rSCAN run on HfZr3C4 (space group Pm-3m), neutral zirconium on the hafnium site, calculated in a cell of 32 atoms finished: D(E) averaged from about 0.4 eV below to about 0.4 eV above E_F = 0.134 states/eV per atom
MACE-MPA-0 (machine-learned potential) run on LiSbSn2O6 (space group R3) finished: K_0 = 86 GPa
DFT-PBEsol run on GaAlN2 (space group Cm), cadmium-on-aluminum substitution (site 2 of 3), 1 out of 9 finished: ΔE_sub = 5.70 eV
DFT-PBE run on HfNI (space group R-3m) (remark: doubtful: it includes the strain energy of another functional's geometry) finished: ΔH_f = -1.54 eV per atom
DFT-r2SCAN run on CaZrSi2 (space group Amm2), (010) surface, 4.1 Å film (remark: doubtful: it includes the strain energy of another functional's geometry) finished: E_surf = 1.54 J m-2
SevenNet-l3i5 (machine-learned potential) run on TiNiGe(010) surface (space group Pnma), 5.6 Å thick finished: E_surf = 1.77 J m-2
DFT-PBEsol run on TiSiC2 (space group P3m1) finished: K_0 = 190 GPa
MACE-MPA-0 (machine-learned potential) run on AgPbSn (space group Fmmm) (remark: without LO-TO splitting) finished: highest-frequency Γ mode without LO–TO splitting = 126 cm^-1
DFT-PBE run on ScInO3(0001) surface (space group R-3), 9.7 Å thick finished: electron affinity = 3.41 eV
DFT-r2SCAN run on Mn2V2O7 (space group C2/m), F substituting for O (4-fold site), 1 in 21 finished: total spin moment per cell = 31 Bohr magnetons, maximum site-projected spin moment = 3.863 Bohr magnetons
DFT (LDA) run on CuAu-I ordered InGaAs2 (space group P-4m2), neutral vacant gallium site, calculated in a cell of 32 atoms finished: average displacement of first-nearest-neighbor atoms away from the defect site = -0.311 Å, greatest distance moved by any host atom = 0.323 Å
LAK run on Y4O4TeSe (space group Cmmm) (remark: doubtful) finished: CBM effective mass = 2.15 m0
DFT-PBEsol run on MgZn7O8 (space group Amm2), silver-on-zinc substitution (site 3 of 4), 1 out of 14 finished: computed largest energy gap near the Fermi level = 0.421 eV, computed electronic gap between occupied and empty levels = 0.000 eV
revPBE run on fcc Ir(001) surface, 21.1 Å thick finished: E_surf = 2.61 J m-2
DFT-PBEsol run on TiNiSi4(11-20) surface (space group R-3m), 7.3 Å thick finished: work function = 4.59 eV
DFT-HSE06 run on MgZnTeSe (space group R3m) finished: computed band gap E_g = 1.51 eV
revPBE+D3(BJ) run on SrCdSi3 (space group I4mm) finished: D(E) averaged from about 0.2 eV below to about 0.2 eV above E_F = 0.316 states/eV per atom
LAK run on Na6AsPS8 (space group P-4), neutral vacant sodium site (site 3 of 4), 32-atom supercell, referenced to the pure elements (remark: doubtful: it includes the strain energy of another functional's geometry) finished: formation enthalpy = 3.35 eV
DFT-PBEsol run on Pt3CuAl8 (space group Cmmm) finished: a-axis lattice constant = 8.306 Å, b-axis length = 11.74 Å, unit-cell parameter c = 4.142 Å
DFT-PBEsol run on ZrNCl, iodine-on-chlorine substitution in a sheet, 1 out of 8 finished: ΔE_sub = 0.95 eV
DFT-PBEsol run on W2Mo (space group P-3m1), (10-10) surface, 11.6 Å film finished: D(E) averaged from about 0.2 eV below to about 0.2 eV above E_F = 0.664 states/eV per atom
rev-vdW-DF2 run on GeSb2Te4 (space group R3m), ultrathin sheet, 2-layer slab (remark: doubtful) finished: work function = 4.40 eV
PBE+D3(BJ) run on SnSb2Te4, sheet, under +1% of biaxial strain in its plane finished: electron affinity = 4.38 eV
r2SCAN+D3(BJ)-ATM run on LaSiGeTaO8 (space group I-4m2) finished: m_h* (harmonic average over directions) = 1.217 m0, modulus of rigidity (Hill average) = 77.68 GPa, modulus of elasticity (Hill average) = 206.6 GPa, second-order elastic constant C11 = 373.6 GPa, second-order elastic constant C12 = 61.10 GPa, second-order elastic constant C13 = 138.4 GPa
DFT (LDA) run on MnCrGe2 (space group Fm-3m), (110) surface, 8.2 Å film finished: D(E) averaged from about 0.2 eV below to about 0.2 eV above E_F = 0.862 states/eV per atom, spin polarization near E_F = -10.05 %, maximum site-projected spin moment = 2.063 Bohr magnetons
HSE06@PBE run on BaZnPF (space group P4/nmm), (100) surface, 6.3 Å film finished: electron affinity = 2.70 eV
DFT-PBE run on SnGeO4(100) surface (space group P-421m), 7.0 Å thick finished: IP = 7.97 eV
WC run on Si5C(100) surface (space group Imm2), 7.1 Å thick (remark: doubtful) finished: D(E) averaged from about 0.2 eV below to about 0.2 eV above E_F = 0.147 states/eV per atom
DFT-PBEsol run on TiMoTe4 (space group P-6m2), bismuth-on-molybdenum substitution, 1 out of 4 finished: D(E) averaged from about 0.4 eV below to about 0.4 eV above E_F = 0.680 states/eV per atom
DFT-PBE run on YCBr, nitrogen-on-carbon substitution in a sheet, x_N = 25% finished: thickness excluding van der Waals radii = 6.657 Å, average distance from the dopant site to its nearest neighbor = 1.345 Å, change in the in-plane area per atom = 0.207 %
DFT-r2SCAN run on HfTiV2O8 (space group Cm) finished: maximum site-projected spin moment = 0.788 Bohr magnetons
LAK run on Al2AsBi (space group P3m1), (11-20) surface, 6.4 Å film (remark: doubtful: it includes the strain energy of another functional's geometry) finished: E_surf = 0.49 J m-2